{"formula": "near-interface Si_Al plus H in an a-Al2O3/a-InGaZnO4 stack", "case": "0.9 Å into the amorphous Al2O3 from interface 1", "xc": "r2SCAN", "remark": "one site in one model; one charge is only metastable; the passivant doesn't stay bonded at the defect; the same calculation in HSE06 missed its lab check", "trap energy ET − EV for the +2/0 transition, with respect to the a-InGaZnO4 valence band [eV]": 2.74}
{"formula": "near-interface N_O in a-SiO2/a-InGaZnO4 (model 2)", "case": "3.5 Å into the amorphous InGaZnO4 from interface 2", "xc": "TASK", "remark": "one site in one model; the glass itself may hold the carrier; the same calculation in HSE06 missed its lab check", "trap energy ET − EV for the 0/-1 transition, with respect to the a-InGaZnO4 valence band [eV]": 0.56}